Within DFT (LDA), the (110) surface of CdPb₂SnTe₄ (space group P4mm) (thickness t = 12.6 Å) is found to have an electronic density of states near the Fermi level (within about 0.2 eV) of 0.066 states/eV per atom.
The (100) surface of IrLaRhSb₂ (space group P4/nmm) (thickness t = 9.1 Å) was studied in vdW-DF-cx, where its electronic density of states near the Fermi level (within about 0.2 eV) equals 0.619 states/eV per atom.
Within HSEsol, the (101̄0) surface of Al₃Ga₂RuSc₃ (space group P6̄2m) (thickness t = 11.4 Å) is found to have an electronic density of states near the Fermi level (within about 0.2 eV) of 0.475 states/eV per atom.
The (100) surface of AlCuPd₂ (space group I4/mmm) (thickness t = 12.0 Å) was studied in r²SCAN+D3(BJ)-ATM (remark: doubtful), where its electronic density of states near the Fermi level (within about 0.2 eV) equals 0.304 states/eV per atom.